First-principles data

compound	case	theory	remark	spin-up minus spin-down s-electron count in the atomic PAW sphere [electrons]	p component of the local spin magnetization in the PAW sphere [electrons]	local d spin magnetization in the PAW sphere [electrons]
low-density amorphous InGaZnO₄ (5.53 g/cm³)	Zn atom (neighbours O at 1.94, 1.95, 2.02 and 2.06 Å; nearest metal Ga at 3.03 Å; 3.72 Å from the defect) at an O vacancy holding one H (charge 0; as H on metal; the missing O was bonded to 4 In; nearest metals In at 2.2 Å, In at 2.3 Å, In at 2.6 Å, In at 2.7 Å and Ga at 3.6 Å)	HSE06 on r2SCAN geometries	a learned potential made the glass; this form is never the stable one in HSE06	0.003	0.003	0.002